Simulation summary

Crystal & Space group & Method & Volume [A^3/atom] \\
\hline
LuTa2Ru3 & P4/mmm, no. 123 & PET-OMAD-S (machine-learned potential) & 16 \\